Computed values

Within DFT (PBEsol), RbCdTlCl6 (P312, trigonal) (remark: without LO-TO splitting) is found to have a highest Γ-point phonon frequency of 243 cm^-1.